Computed values

SnPt3Se8 (space group C2/m) was studied in r2SCAN+D3(BJ), where its calculated occupied-unoccupied gap equals 0.141 eV.

The neutral Mo vacancy (6-fold site) in trigonal ZrMoN₂ (space group #157) (supercell of 36 atoms) was studied in HSE06, where its calculated occupied-unoccupied gap equals 0.000 eV.

Within DD-PBE0, the neutral Al vacancy in orthorhombic Ga₆Al₂As₇Sb (space group #25) (supercell of 32 atoms) is found to have a calculated occupied-unoccupied gap of 0.000 eV.

I replacing Te (site 6 of 6) in monoclinic Bi₃InTe₆ (space group #8) (1-in-18 replacement) was studied in rVV10, where its calculated occupied-unoccupied gap equals 0.000 eV.

Within HSE06, a neutral Ca vacancy in BaCaAu2Sb2 (space group P-3m1) (24-atom cell) is found to have a calculated occupied-unoccupied gap of 0.000 eV.

Within LDA, the neutral Ba vacancy in tetragonal Ba₂IrO₄ (space group #123) (supercell of 28 atoms) (remark: not the ground state) is found to have a calculated occupied-unoccupied gap of 0.000 eV.

Within HSEsol, the neutral Ga vacancy (site 2 of 2) in monoclinic HgGa₂S₂Se₂ (space group #5) (supercell of 35 atoms) is found to have a calculated occupied-unoccupied gap of 1.135 eV, a net spin magnetisation per cell of 1 μ_B and a largest local magnetic moment (spin contribution) of 0.332 μ_B.

The neutral Ga vacancy (site 1 of 2) in rhombohedral ordered In₀.₇₅Ga₀.₂₅As (space group #160) (supercell of 48 atoms) was studied in PBEsol, where its calculated occupied-unoccupied gap equals 0.000 eV.

Ir replacing Te (6-fold site) in rhombohedral Te₄O₉ (space group #148) (1-in-16 replacement) was studied in CAM-B3LYP, where its calculated occupied-unoccupied gap equals 4.903 eV, its net spin magnetisation per cell equals 3 μ_B and its largest local magnetic moment (spin contribution) equals 1.365 μ_B.

Within PBEsol, Bi substituting for Sb (site 2 of 2) in CaSb (space group P-62m) (1 in 18) is found to have a calculated occupied-unoccupied gap of 0.000 eV.

Al replacing Pt (site 3 of 5) in trigonal Pt₅S₄Se₅Te (space group #156) (1-in-15 replacement) was studied in r2SCAN+D3(BJ)-ATM, where its calculated occupied-unoccupied gap equals 0.000 eV.

Within r2SCAN, Sn replacing Ta in tetragonal TaP (space group #109) (1-in-18 replacement) is found to have a calculated occupied-unoccupied gap of 0.000 eV.

Within GW (G0W0 from r2SCAN), orthorhombic CaV₂O₅ (space group #59) is found to have a calculated occupied-unoccupied gap of 2.690 eV.

Within r2SCAN, the neutral Sb vacancy (site 1 of 3) in monoclinic In₆Ga₂As₅Sb₃ (space group #8) (supercell of 32 atoms) (remark: doubtful: the moment doesn't fit the electron count, so bands are partly filled on this k-mesh) is found to have a calculated occupied-unoccupied gap of 0.000 eV.

Sb substituting for Cd in Cu2CdSiS2Se2 (space group C2) (1 in 4) was studied in HSE06, where its calculated occupied-unoccupied gap equals 0.000 eV.

Within HSE06, Ge substituting for In (site 2 of 3) in In3Ga4AlN8 (space group R3m) (1 in 9) is found to have a calculated occupied-unoccupied gap of 0.000 eV.